Calculated properties

Lu2Cu(SO4)2(TeO3)2 [P-1, triclinic]; r2SCAN meta-GGA; magnetic moment 0.0 μB per atom